Computed values

## rhombohedral Cu2Mg11Te27Zn15 (space group #160)
r2SCAN results
volume: 30 Å³/atom

## monoclinic Ge3HgO24P6Sr2 (space group #12)
r2SCANh results
volume: 12 Å³/atom

## hexagonal Al3BC (space group #194)
r2SCANh results
volume: 12 Å³/atom

## CuAl5Te4S4 (space group P1)
r2SCAN+rVV10 results
volume: 25 Å³/atom

## tetragonal NiRuSc2Te2 (space group #122)
r2SCAN+rVV10 results
volume: 19 Å³/atom

## Cu12Hg6Sn5SiTe24 (space group C2)
HSEsol results
volume: 29 Å³/atom

## tetragonal MnNi3O4 (space group #139)
r2SCAN+U results
volume: 10 Å³/atom

## monoclinic Al7O12Sc (space group #7)
r2SCAN results
volume: 9 Å³/atom

## trigonal Cu2ScSe3TeY (space group #156)
HSE06 results
volume: 24 Å³/atom

## Cs2MgBr4 (space group Pnma)
r2SCAN+rVV10 results
volume: 38 Å³/atom

## DyHCl (space group P4/nmm)
r2SCAN results
volume: 17 Å³/atom

## monoclinic CrF6O2V (space group #8)
r2SCAN+rVV10 results
volume: 13 Å³/atom

## cubic Pr3Pt3Sb4 (space group #220)
r2SCAN results
volume: 25 Å³/atom

## orthorhombic Al2InO6Y (space group #26)
r2SCAN results
volume: 10 Å³/atom

## tetragonal KSb4Ta30W4 (space group #123)
r2SCAN+rVV10 results
volume: 19 Å³/atom

## hexagonal AgBPt3 (space group #189)
LDA results
volume: 14 Å³/atom